Computed values

| Compound | Space group | System | Method | net magnetization [μB/atom] |
|---|---|---|---|---|
| orthorhombic O8U3 | Cmmm | under biaxial strain of +1.5% in the (010) plane | PBEsol+U | 0.18 |
| tetragonal CoNbSe2 | P-4m2 | - | r2SCAN+rVV10 | 0.15 |
| orthorhombic BaCr2O5 | Pmmn | +3% axial strain in the [001] direction | GGA-PBEsol | 0.00 |
| Mg2Mn2S3Te | Cm | spins up-up-down | LDA | 0.42 |